crystal & case & method & remark & surface-normal component of the infrared intensity per cell [km/mol] \\
\hline
amorphous Al$_{2}$O$_{3}$ with a surface OH density of 7.2 nm⁻² & band of the bend of OH bonded to Al (mixed with the Al-O stretch of OH bonded to Al; the higher in wavenumber of 2 such; 2 modes per cell), 1.1 nm² per periodic cell & DFT-PBEsol & not checked against measurements; one small patch, and a learned potential made the glass & 4.1 \\
otherwise H-covered Si(001)-2×1 & band of the rock of CH3 bonded to Si (mixed with the wag of SiH2 bonded to C and Ge; Si-C stretch of CH3 bonded to Si; the lower in wavenumber of 2 such; one mode per cell) at the reacting site after the step SiH3CH3(g) → SiH2CH3* + H* (at the two atoms of one dimer (bare Ge and bare Ge)), 2.4 nm² cell & r2SCAN+rVV10 & not checked against measurements; this method's intensities are noisy on Si and Ge, and weak ones by twofold or more; the product may have lower forms & 4.3 \\